DFT results

MACE-MPA-0 (machine-learned potential) gives K3LaTb2S6 (#12) a bulk modulus of 38 GPa.

vdW-DF2 gives Mg2LaCu (#216) (remark: doubtful: it includes the strain energy of another functional's geometry) a formation energy of -0.12 eV/atom.